Within harmonic transition-state theory on rev-vdW-DF2, the loss of one H atom from adsorbed CHCHCHCHCHCH to the Ni(111) surface, leaving CHCHCHCHCHC* and H* (remark: this method missed its lab check on barriers) is found to have a log10 of the forward rate constant in s⁻¹ at 200 °C of 7.9, a log10 of the forward rate constant in s⁻¹ at 300 °C of 8.9, a log10 of the forward rate constant in s⁻¹ at 400 °C of 9.5 and a log10(k_rev/s⁻¹) at 300 °C, per site at unit coverages of 8.1.
Within harmonic transition-state theory on RPBE//rev-vdW-DF2, the dissociation of adsorbed Al(N(CH3)2)2Cl into adsorbed Al(N(CH3)2)Cl and N(CH3)2 on Al-terminated Al3Ta(110) is found to have a log10 of the forward rate constant in s⁻¹ at 200 °C of 3.3, a log10 of the forward rate constant in s⁻¹ at 300 °C of 5.0, a log10 of the forward rate constant in s⁻¹ at 400 °C of 6.3, a log10(k_rev/s⁻¹) at 300 °C, per site at unit coverages of 5.5 and a log10 γ at 300 °C, γ = reaction probability per gas-surface collision of -1.9.
Within harmonic transition-state theory on optB88-vdW//rev-vdW-DF2, the reaction CH3C(O)CHCHCHCH* → CH2C(O)CHCHCHCH* + H* on Rh(111) (remark: the same calculation in rev-vdW-DF2 missed its lab check on barriers) is found to have a log10 of the forward rate constant in s⁻¹ at 200 °C of 7.9, a log10 of the forward rate constant in s⁻¹ at 300 °C of 8.8, a log10 of the forward rate constant in s⁻¹ at 400 °C of 9.4 and a log10(k_rev/s⁻¹) at 300 °C, per site at unit coverages of 6.3.
Within harmonic transition-state theory on rev-vdW-DF2, CH3Br* → CH3* + Br* on the Si-terminated tetragonal WSi2(112) surface (remark: this method missed its lab check on barriers) is found to have a log10 of the forward rate constant in s⁻¹ at 200 °C of 7.2, a log10 of the forward rate constant in s⁻¹ at 300 °C of 8.0, a log10 of the forward rate constant in s⁻¹ at 400 °C of 8.6, a log10(k_rev/s⁻¹) at 300 °C, per site at unit coverages of -12.0 and a log10 γ at 300 °C, γ = reaction probability per gas-surface collision of -3.2.
the reaction CHC* + O* → C2* + OH* on Mo(111) was studied in harmonic transition-state theory on r2SCAN+rVV10//rev-vdW-DF2 (remark: the same calculation in rev-vdW-DF2 missed its lab check on barriers), where its common logarithm of the rate constant of the forward reaction in s⁻¹ per site, at 200 °C and unit coverages equals 3.7, its common logarithm of the rate constant of the forward reaction in s⁻¹ per site, at 300 °C and unit coverages equals 5.3, its common logarithm of the rate constant of the forward reaction in s⁻¹ per site, at 400 °C and unit coverages equals 6.5 and its log10(k_rev/s⁻¹) at 300 °C, per site at unit coverages equals 7.4.
Within harmonic transition-state theory on optB88-vdW//rev-vdW-DF2, the reaction BH2OC(CF3)(CHC(CF3)(O))* → hfac* + BH2* on Ru(0001) (hfac: hexafluoroacetylacetonate) (remark: the same calculation in rev-vdW-DF2 missed its lab check on barriers) is found to have a log10 of the forward rate constant in s⁻¹ at 200 °C of 5.6, a log10 of the forward rate constant in s⁻¹ at 300 °C of 6.9, a log10 of the forward rate constant in s⁻¹ at 400 °C of 7.8, a log10(k_rev/s⁻¹) at 300 °C, per site at unit coverages of 9.4 and a log10 γ at 300 °C, γ = reaction probability per gas-surface collision of 0.0.
CH3NH2(a) → CH3NH(a) + H(a) on IrAl(110)-Al/Ir was studied in harmonic transition-state theory on RPBE//rev-vdW-DF2, where its log10 of the forward rate constant in s⁻¹ at 200 °C equals 4.6, its log10 of the forward rate constant in s⁻¹ at 300 °C equals 6.1, its log10 of the forward rate constant in s⁻¹ at 400 °C equals 7.2, its log10(k_rev/s⁻¹) at 300 °C, per site at unit coverages equals 5.1 and its log10 γ at 300 °C, γ = reaction probability per gas-surface collision equals -7.0.
Within harmonic transition-state theory on RPBE//rev-vdW-DF2, MoO2(NH)Br2_ads + H_ads → MoO2(NH)Br_ads + HBr_ads on Mo2N(001) (β phase, Mo/N-terminated) (remark: close to its periodic image, so may depend on the cell's size; only an estimate, as no saddle converged) is found to have a common logarithm of the rate constant of the forward reaction in s⁻¹ per site, at 200 °C and unit coverages of -6.9, a common logarithm of the rate constant of the forward reaction in s⁻¹ per site, at 300 °C and unit coverages of -3.2 and a common logarithm of the rate constant of the forward reaction in s⁻¹ per site, at 400 °C and unit coverages of -0.6.
Al(C2H5)Br2* dissociation to Al(C2H5)Br* + Br* on the (110) face of the γ phase of TiAl, Al-terminated was studied in harmonic transition-state theory on optB88-vdW//rev-vdW-DF2 (remark: the same calculation in rev-vdW-DF2 missed its lab check on barriers), where its log10 of the forward rate constant in s⁻¹ at 200 °C equals 11.5, its log10 of the forward rate constant in s⁻¹ at 300 °C equals 11.7, its log10 of the forward rate constant in s⁻¹ at 400 °C equals 11.8, its log10(k_rev/s⁻¹) at 300 °C, per site at unit coverages equals 12.0 and its log10 γ at 300 °C, γ = reaction probability per gas-surface collision equals 0.0.
Within harmonic transition-state theory on optB88-vdW//rev-vdW-DF2, the reaction CH2NH* → CHNH* + H* on Si-terminated IrSi(011) (axes b < a < c) (remark: the same calculation in rev-vdW-DF2 missed its lab check on barriers) is found to have a log10 of the forward rate constant in s⁻¹ at 200 °C of 9.5, a log10 of the forward rate constant in s⁻¹ at 300 °C of 10.2, a log10 of the forward rate constant in s⁻¹ at 400 °C of 10.6, a log10(k_rev/s⁻¹) at 300 °C, per site at unit coverages of 7.8 and a log10 γ at 300 °C, γ = reaction probability per gas-surface collision of 0.0.
Al(CH3)I* → AlI* + CH3* on Al-terminated Al3Ti(110) was studied in harmonic transition-state theory on r2SCAN+rVV10//rev-vdW-DF2 (remark: the same calculation in rev-vdW-DF2 missed its lab check on barriers), where its log10 of the forward rate constant in s⁻¹ at 200 °C equals 7.4, its log10 of the forward rate constant in s⁻¹ at 300 °C equals 8.3, its log10 of the forward rate constant in s⁻¹ at 400 °C equals 8.9 and its log10(k_rev/s⁻¹) at 300 °C, per site at unit coverages equals 12.6.
Within harmonic transition-state theory on RPBE//rev-vdW-DF2, the reaction Ir(MeCp)(chd)* + O* → Ir(cyclo[CH2CHCHCHCHCH])(MeCp)* + OH* on Ir(111) precovered with 5.0 O per nm² (1.61 nm² cell, chd: 1,3-cyclohexadiene) (remark: may be too fast, as any rise to the separated fragments isn't counted) is found to have a common logarithm of the rate constant of the forward reaction in s⁻¹ per site, at 200 °C and unit coverages of 6.0, a common logarithm of the rate constant of the forward reaction in s⁻¹ per site, at 300 °C and unit coverages of 7.3 and a common logarithm of the rate constant of the forward reaction in s⁻¹ per site, at 400 °C and unit coverages of 8.3.
Within harmonic transition-state theory on rev-vdW-DF2, the reaction Mo(Cp)* → Mo(cyclo[CCHCHCHCH])* + H* on Si-terminated tetragonal MoSi2(112) (remark: this method missed its lab check on barriers) is found to have a log10 of the forward rate constant in s⁻¹ at 200 °C of -8.1, a log10 of the forward rate constant in s⁻¹ at 300 °C of -4.4, a log10 of the forward rate constant in s⁻¹ at 400 °C of -1.9 and a log10(k_rev/s⁻¹) at 300 °C, per site at unit coverages of -3.5.
the surface reaction NH3* + F* ⟶ NH2* + HF* on the Al/Rh-terminated RhAl(110) slab was studied in harmonic transition-state theory on optB88-vdW//rev-vdW-DF2 (remark: the same calculation in rev-vdW-DF2 missed its lab check on barriers; a lower minimum lies just before the saddle), where its common logarithm of the rate constant of the forward reaction in s⁻¹ per site, at 200 °C and unit coverages equals 0.5, its common logarithm of the rate constant of the forward reaction in s⁻¹ per site, at 300 °C and unit coverages equals 2.4 and its common logarithm of the rate constant of the forward reaction in s⁻¹ per site, at 400 °C and unit coverages equals 3.7.
Within harmonic transition-state theory on optB88-vdW//rev-vdW-DF2, the reaction SiH3N(CH3)2* → SiH2N(CH3)2* + H* on Ni-terminated δ-Ni2Si(100) (axes b < a < c) (remark: the same calculation in rev-vdW-DF2 missed its lab check on barriers; it probably has a faster way to split) is found to have a log10 of the forward rate constant in s⁻¹ at 200 °C of 12.6, a log10 of the forward rate constant in s⁻¹ at 300 °C of 12.8, a log10 of the forward rate constant in s⁻¹ at 400 °C of 13.0, a log10(k_rev/s⁻¹) at 300 °C, per site at unit coverages of 9.0 and a log10 γ at 300 °C, γ = reaction probability per gas-surface collision of 0.0.
Within harmonic transition-state theory on rev-vdW-DF2, the dissociation of adsorbed Ta(NH2)(HI)I2 to adsorbed Ta(NH2)I2 and HI on N-terminated ε-TaN(10-11) (remark: this method missed its lab check on barriers; the saddle is mainly another motion than the bond's breaking; further bonds break past the saddle) is found to have a log10 of the forward rate constant in s⁻¹ at 200 °C of 12.2, a log10 of the forward rate constant in s⁻¹ at 300 °C of 12.3, a log10 of the forward rate constant in s⁻¹ at 400 °C of 12.4 and a log10(k_rev/s⁻¹) at 300 °C, per site at unit coverages of 6.6.
CH2NH(a) → CHNH(a) + H(a) on CoSi2(110)-Co/Si was studied in harmonic transition-state theory on optB88-vdW//rev-vdW-DF2 (remark: the same calculation in rev-vdW-DF2 missed its lab check on barriers), where its log10 of the forward rate constant in s⁻¹ at 200 °C equals 6.8, its log10 of the forward rate constant in s⁻¹ at 300 °C equals 7.8, its log10 of the forward rate constant in s⁻¹ at 400 °C equals 8.6, its log10(k_rev/s⁻¹) at 300 °C, per site at unit coverages equals 9.4 and its log10 γ at 300 °C, γ = reaction probability per gas-surface collision equals 0.0.
Al(CH3)2F* → Al(CH3)F* + CH3* on Al-terminated RuAl(100) was studied in harmonic transition-state theory on optB88-vdW//rev-vdW-DF2 (remark: the same calculation in rev-vdW-DF2 missed its lab check on barriers; the saddle has no imaginary mode on a rigid slab), where its log10 of the forward rate constant in s⁻¹ at 200 °C equals 5.5, its log10 of the forward rate constant in s⁻¹ at 300 °C equals 6.7, its log10 of the forward rate constant in s⁻¹ at 400 °C equals 7.6, its log10(k_rev/s⁻¹) at 300 °C, per site at unit coverages equals 9.0 and its log10 γ at 300 °C, γ = reaction probability per gas-surface collision equals 0.0.
CHCHCC* → CHCC* + CH* on Cu(111) was studied in harmonic transition-state theory on r2SCAN+rVV10//rev-vdW-DF2 (remark: the same calculation in rev-vdW-DF2 missed its lab check on barriers), where its log10 of the forward rate constant in s⁻¹ at 200 °C equals -7.1, its log10 of the forward rate constant in s⁻¹ at 300 °C equals -3.6, its log10 of the forward rate constant in s⁻¹ at 400 °C equals -1.2 and its log10(k_rev/s⁻¹) at 300 °C, per site at unit coverages equals 9.3.
Within harmonic transition-state theory on rev-vdW-DF2, the reaction HCl* → Cl* + H* on Al/Ni-terminated NiAl(110) precovered with 8.5 Cl per nm² (surface cell area 0.94 nm²) (remark: this method missed its lab check on clean surfaces' barriers; the barrier may be too high, as the path starts above the reactants' lowest state) is found to have a log10 of the forward rate constant in s⁻¹ at 200 °C of 0.6, a log10 of the forward rate constant in s⁻¹ at 300 °C of 2.4, a log10 of the forward rate constant in s⁻¹ at 400 °C of 3.7, a log10(k_rev/s⁻¹) at 300 °C, per site at unit coverages of 6.6 and a log10 γ (reaction probability per gas-phase collision with the surface, no blocking by the layer, 300 °C) of -10.3.
Within harmonic transition-state theory on optB88-vdW//rev-vdW-DF2, the reaction CuCl* + Al* → AlCl* + Cu* on Al-terminated θ-CuAl2(001) (remark: the same calculation in rev-vdW-DF2 missed its lab check on barriers; the saddle is only one stage's, and another may be higher; DFT didn't follow the whole path) is found to have a common logarithm of the rate constant of the forward reaction in s⁻¹ per site, at 200 °C and unit coverages of 6.9, a common logarithm of the rate constant of the forward reaction in s⁻¹ per site, at 300 °C and unit coverages of 7.9 and a common logarithm of the rate constant of the forward reaction in s⁻¹ per site, at 400 °C and unit coverages of 8.7.
Within harmonic transition-state theory on RPBE//rev-vdW-DF2, SiBr3N(CH3)2* → N(CH3)2* + SiBr3* on Si-terminated C54-TiSi2(111) (remark: a lower path, on which other bonds change too, may exist; only an estimate, as no saddle converged; further bonds break past the saddle; the reactant is unbound in this method, so this means little) is found to have a log10 of the forward rate constant in s⁻¹ at 200 °C of -1.3, a log10 of the forward rate constant in s⁻¹ at 300 °C of 1.1 and a log10 of the forward rate constant in s⁻¹ at 400 °C of 2.8.
the breakup of surface-bound CH2CC into an adsorbed CHCC fragment and one hydrogen adatom on the scandium/silicon-terminated (010) face of ScSi (c the shortest axis, b the longest) was studied in harmonic transition-state theory on optB88-vdW//rev-vdW-DF2 (remark: the same calculation in rev-vdW-DF2 missed its lab check on barriers), where its log10 of the forward rate constant in s⁻¹ at 200 °C equals 1.6, its log10 of the forward rate constant in s⁻¹ at 300 °C equals 3.7 and its log10 of the forward rate constant in s⁻¹ at 400 °C equals 5.2.
the loss of one H atom from adsorbed CH2NH to the W(110) surface, leaving CHNH* and H* was studied in harmonic transition-state theory on RPBE//rev-vdW-DF2, where its log10 of the forward rate constant in s⁻¹ at 200 °C equals 10.8, its log10 of the forward rate constant in s⁻¹ at 300 °C equals 11.2, its log10 of the forward rate constant in s⁻¹ at 400 °C equals 11.5, its log10(k_rev/s⁻¹) at 300 °C, per site at unit coverages equals 4.5 and its log10 γ at 300 °C, γ = reaction probability per gas-surface collision equals 0.0.